Calculated properties

Within Boltzmann equation in r2SCAN+U+rVV10, Cu₂Mg(PO₄)₂ [P1] (remark: without scattering by spins) is found to have a phonon thermal conductivity at 300 K in the direction of poorest heat conduction, from r2SCAN+U with van der Waals interactions of 4.63 W/(m K), a lattice thermal conductivity anisotropy ratio κ_max/κ_min at 300 K (dispersion-corrected r2SCAN+U) of 1.83 and an average κL at 300 K (r2SCAN+U+vdW) of 6.69 W/(m K).